Calculated properties

NH4Mo3S6·NH3 in Pm, monoclinic by r2SCAN+rVV10 (remark: the magnetic order is undecided) → magnetization M 0.00 μB/atom
NiAs-type beryllium selenide by HSE06 → magnetization M 0.00 μB/atom
ordered CdSe0.75S0.25 in Pmn21, orthorhombic by r2SCAN+rVV10 → magnetization M 0.00 μB/atom
Hf3N in P6322, hexagonal by r2SCAN → magnetization M 0.00 μB/atom
BPt2 in Pa-3, cubic by r2SCAN → magnetization M 0.00 μB/atom
CuTi8Sn7F48 in P4/m by r2SCAN → magnetization M 0.00 μB/atom
B2O11Si4 in P1, triclinic by r2SCAN+rVV10 → magnetization M 0.00 μB/atom
Cs2O25S8 in P1, triclinic by r2SCAN+rVV10 → magnetization M 0.00 μB/atom
Ba3Bi4Br6I6Sr9 in C2, monoclinic by HSE06 → magnetization M 0.00 μB/atom
Li5Mn6O16 in R32 by r2SCAN → magnetization M 0.56 μB/atom
In2MgP4S12 in P2, monoclinic by r2SCAN+rVV10 → magnetization M 0.00 μB/atom
As32BeMg15Si15Sn in P1, triclinic by r2SCANh → magnetization M 0.00 μB/atom
Ba3WO6 in Fm-3m by r2SCAN+rVV10 → magnetization M 0.00 μB/atom
Zr3Ni5Pt4 in C2/m by r2SCAN → magnetization M 0.00 μB/atom
ZnAu2SiTe4 in P-4 by HSE06 → magnetization M 0.00 μB/atom
CFSc2 in I41/amd, tetragonal by PBEsol → magnetization M 0.00 μB/atom
MgGa2Se4 in P2/m by r2SCAN+rVV10 → magnetization M 0.00 μB/atom
GaHf6N3 in P21/m, monoclinic by r2SCAN → magnetization M 0.00 μB/atom
Zn5O4S in I-4 by r2SCAN → magnetization M 0.00 μB/atom
Zr4Ti7SbO24 in P1 by r2SCAN → magnetization M 0.00 μB/atom
olivine-type dicalcium germanate by r2SCAN → magnetization M 0.00 μB/atom
calcium pyrovanadate in P-1, triclinic by r2SCAN+rVV10 → magnetization M 0.00 μB/atom
AgAlAuInTh in P4/nmm, tetragonal by r2SCAN → magnetization M 0.00 μB/atom
CuO4Tc in R-3, rhombohedral by r2SCAN+U+rVV10 → magnetization M 0.00 μB/atom
Ag7F32GdO8V8 in P1, triclinic by r2SCAN (remark: the magnetic order is undecided) → magnetization M 0.16 μB/atom
BiO16Rb4Sr4V3 in P-1, triclinic by r2SCAN → magnetization M 0.00 μB/atom
Ag8Sb7Te16W in R-3m, rhombohedral by r2SCAN (remark: the magnetic order is undecided) → magnetization M 0.09 μB/atom
Ca7O10Sc2 in P-1, triclinic by r2SCAN → magnetization M 0.00 μB/atom
GeHf3 in P42/n, tetragonal by r2SCAN → magnetization M 0.00 μB/atom
Bi2SeY3 in P-3m1, trigonal by r2SCAN+rVV10 → magnetization M 0.00 μB/atom
RbGaH3 in P-62m by r2SCAN → magnetization M 0.00 μB/atom
Ag2B2MgNaPt6 in P6/mmm, hexagonal by r2SCAN → magnetization M 0.00 μB/atom